First-principles data

Ru(C6H6)(TMM)-based thermal ALD of Ru on a Ru(0001) substrate with O2 as the reactant gas (doses: 10 Pa for 2 s then 100 Pa for 10 s, with 5 s purges, tmm: trimethylenemethane) was studied in a mean-field microkinetic model on RPBE//rev-vdW-DF2 (worse than guessing on published processes) (remark: this model missed its lab check; the model has no sink for the precursor's carbon, so any that stays limits growth; etching; that may be false, as this functional puts deposition too far uphill; etching may be this functional's error), where its net Ru growth per cycle at 400 °C equals -1.1 atoms/nm².